| formula | space group | case | functional | remark | result | experiment |
|---|---|---|---|---|---|---|
| rhombohedral Ga₂O₃ | R3m | Si at the Ga position (5-fold site), 1 in 14 | DFT-r2SCAN | doubtful | substitution energy -0.77 eV | - |
| tetragonal Sc₂Cu₂Bi | P4/mbm | neutral N interstitial defect, 30-atom cell | DFT-HSE06 | - | N(E) within ~0.4 eV of E_F 0.345 states/eV per atom | - |
| Pd8Zn3P2 | Cmmm | - | DFT-PBEsol | - | N(E) within ~0.4 eV of E_F 0.259 states/eV per atom | - |
| Ag2SiAs2 | I-42d | - | DFT-r2SCAN | - | average volume per atom 20.6 Å3/atom | - |
| cubic TaCo₂Ga | Fm3̄m | - | DFT-PBEsol | - | magnetization M 0.48 Bohr magnetons per atom | - |
| tetragonal HfTa₄Si₃ | I4/mcm | - | WC | doubtful: it includes the strain energy of another functional's geometry | formation enthalpy -0.58 eV per atom | - |
| monoclinic Bi₂Te₂Se | P2₁/m | - | DFT-r2SCAN | - | formation enthalpy -0.24 eV per atom | Bi2Te2Se (R-3m): formation enthalpy -112 kJ/mol |
| rhombohedral In₆Al₇ (101̄1) | R3̄m | 9.5 Å film | mBEEF | - | N(E) within ~0.2 eV of E_F 0.415 states/eV per atom | - |
| trigonal NiSe₂ | P3̄m1 | two-dimensional (2D) nanosheet, 1 layer | optB86b-vdW | doubtful: the gap is so narrow that the bands may be crossed or inverted | theoretical direct band gap 0.698 eV | - |
| tetragonal NbNi₂Al | P4/mmm | - | DFT-PBEsol | - | C13 160.2 GPa; C33 267.2 GPa; C44 133.3 GPa; Poisson's ratio ν_H in the Hill approximation 0.307; polycrystalline longitudinal sound velocity 6.319 km/s; speed of sound (shear waves, polycrystal) 3.336 km/s | - |
| tetragonal SrLa₂Ag (110) | P4mm | 10.6 Å film | r²SCAN+D3(BJ)-ATM+SOC | - | surface formation energy 0.72 J/m² | - |
| galena (PbS) | Fm3̄m | Ta at the Pb position, 1 in 16 | DFT (LDA) | doubtful: it includes the strain energy of another functional's geometry | substitution energy 1.30 eV | - |
| orthorhombic V₁₂Al₃Sn | Pmmm | neutral vanadium vacancy defect (site 1 of 5), 32-atom cell, from the pure elements | DFT-PBEsol | - | E_f 2.46 eV | - |
| IrSF | P3m1 | sheet, 2 layers | EV93 | doubtful | electron affinity (EA) 3.38 eV | - |
| tetragonal RhPd₄Ni₄ (100) | I4/mmm | 7.9 Å film | r²SCAN+rVV10 | - | workfunction 4.59 eV | - |
| tetragonal Co₄Pt₃Pd₂Ni (110) | P4/mmm | 7.5 Å film | DFT-HSE06 | doubtful: the cells may be in different spin or electronic states, so their differences needn't come from the stated change | magnetization M 1.19 Bohr magnetons per atom | - |